Simulation summary

Formula & Symmetry & System & Method & Remark & net magnetization [Bohr magnetons per atom] & observed \\
\hline
Mo$_{4}$S$_{7}$Se & R3m & cell parameters taken from Sn$_{4}$S$_{7}$Se & PBEsol & - & 0.15 & - \\
Ni$_{3}$Cu$_{3}$InSn intermetallic & Pmm2 & cell parameters taken from Ni$_{3}$Au$_{3}$InSn & r2SCAN & - & 0.13 & - \\
titanium chromium nitride (Ti$_{4}$Cr$_{3}$N$_{7}$) & C2/m & cell parameters taken from Zr$_{4}$Cr$_{3}$N$_{7}$ & PBEsol & - & 0.50 & - \\
sodium manganese titanium fluoride (NaMnTi$_{2}$F$_{11}$) & C2/m & - & PBE+U & - & 0.33 & - \\
RhCo$_{2}$Ni intermetallic & P3m1 & - & LDA & - & 1.16 & - \\
Fe$_{2}$SeTe & P4mm & (001) in-plane biaxial strain of -2.4% & r2SCAN+rVV10 & - & 1.18 & - \\
MnFePd3Ni3 & P2/m & - & LDA & - & 1.16 & - \\
Ni$_{2}$LaBO$_{6}$ & R32 & - & PBE+U & - & 0.20 & - \\
W$_{3}$ReFe$_{8}$ intermetallic & P3m1 & - & PBE & doubtful & 0.48 & - \\
MnFePd intermetallic & Cm & cell parameters taken from MnFeNi & vdW-DF & - & 0.00 & - \\
WFe2B3 & C2/m & - & r2SCAN & - & 0.71 & - \\
tungsten rhenium selenide (WReSe$_{4}$) & P$\bar{6}$m2 & - & r2SCAN+rVV10 & - & 0.15 & - \\
PbSrRu2O6 & Fm-3m & on the lattice of BaSrRu2O6 & PBEsol & - & 0.34 & - \\
α-Fe & - & - & WC & - & 2.16 & saturation moment per atom = 2.22 μB (from saturation magnetisation) \\
Co$_{2}$Au$_{3}$ intermetallic & R$\bar{3}$m & cell parameters taken from Co$_{2}$Cu$_{3}$ & PBEsol & - & 0.63 & - \\
barium strontium manganese oxide (BaSrMn$_{2}$O$_{6}$) & P$\bar{6}$m2 & ferromagnetic & HSE06 & - & 0.60 & - \\